First-principles data

formula	space group	method	remark	total magnetic moment per atom [Bohr magnetons per atom]	expt.
gallium hafnium oxide (Ga2HfO5)	Cmc2_1, No. 36	DFT-r2SCAN	-	0.0	-
Ta3BC2	Cmcm, No. 63	DFT-r2SCAN	-	0.0	-
scandium zirconium oxide (Sc2ZrO5)	P-1, No. 2	DFT-r2SCAN	-	0.0	-
barium iron phosphide (BaFe2P4)	I4/mmm, No. 139	DFT-r2SCAN	the magnetic order is undecided	0.0	-
Fe2Ni2Ir intermetallic	C2/m, No. 12	DFT-r2SCAN	-	0.9	-
filled skutterudite Fe4TlSb12	-	DFT-r2SCAN	-	0.0	-
beta-BiFeO3	Pnma	r2SCAN+U	-	0.0	BiFeO3 (perovskite): saturation moment per atom 0.01 μB (in a saturating field, 5 K, weak ferromagnetism of canted antiferromagnet, epitaxial film, SQUID magnetometry)
indium vanadium telluride (InVTe3)	Pnma, No. 62	r2SCAN+rVV10	the magnetic order is undecided	0.4	-
lithium bismuth oxide (Li5BiO)	Pnma, No. 62	r2SCAN+rVV10	-	0.0	-
lanthanum aluminum nitride (La2AlN3)	Pnma, No. 62	DFT-r2SCAN	-	0.0	-
MgB12H12	R-3, No. 148	DFT-r2SCAN	-	0.0	-
copper cobalt oxide (Cu4Co2O5)	Pc, No. 7	r2SCAN+U	-	0.0	-
ScS2	P-1	r2SCAN+rVV10	-	0.0	-
ThMn2Al2	I4/mmm	DFT-r2SCAN	-	0.0	-
GeTcO4	Cmmm, No. 65	r2SCANh	-	0.0	-
Zr2SiN4	Cmmm, No. 65	DFT-r2SCAN	-	0.0	-
copper iron ruthenium oxide (Cu12Fe17RuO40)	C2/m, No. 12	DFT-r2SCAN	-	0.0	-
orthorhombic perovskite ScVO3	-	r2SCANh	-	0.0	-
Ni3AlSn intermetallic	R-3m, No. 166	DFT-r2SCAN	-	0.0	-
hafnium tungsten oxide (HfWO5)	Pnma, No. 62	r2SCAN+rVV10	-	0.0	-
sodium magnesium iridium hydride (NaMgIrH6)	P-43m, No. 215	DFT-r2SCAN	-	0.0	-
sodium barium magnesium iodide (Na2BaMgI6)	R3, No. 146	DFT-r2SCAN	-	0.0	-
Zr2PON	P-3m1	r2SCAN+rVV10	-	0.0	-
Ti3NbMn6Al2	P3m1	DFT-r2SCAN	-	0.0	-
potassium copper telluride (K3Cu5Te4)	P-3m1, No. 164	HSE06+D3	-	0.0	-
CaSiO2	P-1	DFT-r2SCAN	-	0.0	-
manganese nitride (Mn3N)	P-4m2, No. 115	DFT-r2SCAN	-	0.0	-
scandium hafnium silicide (Sc2HfSi)	I-4, No. 82	DFT-r2SCAN	the magnetic order is undecided	0.3	-
PIO4	I-4	DFT-r2SCAN	-	0.0	-
(NO2)Zr2(PO4)F6	I4_1md, No. 109	DFT-r2SCAN	-	0.0	-
SiS	Pmna, No. 53	r2SCAN+rVV10	-	0.0	-
Ba2Cl3F13	P1, No. 1	DFT-r2SCAN	-	0.0	-